Computed values

## Cu2InAlO4 (P-3m1)
MACE-MPA-0 (machine-learned potential) results
minimum optical phonon frequency ω_min at the Γ point (imaginary modes negative): 48.40 cm-1

## ordered GaP0.8Sb0.2 (I-4m2)
SevenNet-0 (machine-learned potential) results
minimum optical phonon frequency ω_min at the Γ point (imaginary modes negative): 48.10 cm-1

## MgSiO3 (R3c)
SevenNet-l3i5+D3(BJ) (machine-learned potential) results
minimum optical phonon frequency ω_min at the Γ point (imaginary modes negative): 258.6 cm-1

## MgInAlO4 (R3m)
DFT-PBEsol results
minimum optical phonon frequency ω_min at the Γ point (imaginary modes negative): 117.4 cm-1
mean clamped-ion dielectric constant: 3.642
long-wavelength index of refraction (isotropic average): 1.908
Δn (ne − no): -0.092

## LuY2Ni3Sb3 (P3m1)
PET-OMat-S+D3(BJ) (machine-learned potential) results
minimum optical phonon frequency ω_min at the Γ point (imaginary modes negative): 83.21 cm-1

## MgSn2Br6 (P-31m)
PET-OMAD-S (machine-learned potential) results
minimum optical phonon frequency ω_min at the Γ point (imaginary modes negative): 23.34 cm-1

## Ni2AlSb (Pmm2)
DFT-PBE results
minimum optical phonon frequency ω_min at the Γ point (imaginary modes negative): 103.2 cm-1

## CoNiCdGe (P4mm)
MACE-MPA-0 (machine-learned potential) results
minimum optical phonon frequency ω_min at the Γ point (imaginary modes negative): 83.55 cm-1

## ordered Mg0.5Cd0.5Cl2 (C2/m)
PET-OMAD-S+D3(BJ) (machine-learned potential) results
minimum optical phonon frequency ω_min at the Γ point (imaginary modes negative): 69.21 cm-1

## SnPb2Si3Ge6 (P31m)
MACE-MPA-0+D3(BJ) (machine-learned potential) results
minimum optical phonon frequency ω_min at the Γ point (imaginary modes negative): 58.74 cm-1

## ordered Hg0.5Zn0.5Se (P6_3mc)
Stillinger-Weber (force field) results
minimum optical phonon frequency ω_min at the Γ point (imaginary modes negative): 31.10 cm-1

## BiSbI6 (P312)
PBE+D3(BJ) results
minimum optical phonon frequency ω_min at the Γ point (imaginary modes negative): 34.05 cm-1